Calculated properties

| Formula | Symmetry | Theory | Bulk modulus K [GPa] |
|---|---|---|---|
| Fe-Co-Ni-Pd compound Fe₆Co₆NiPd | #38 | PET-OMat-S (machine-learned potential) | 174 |
| TaNbN | P21/m | PET-OMAD-S (machine-learned potential) | 245 |
| Y₄SiPTeSe | #10 | r2SCAN meta-GGA | 74 |
| Fe-Co-Pt-Ni compound Fe₆Co₂PtNi | #99 | DFT (PBEsol) | 213 |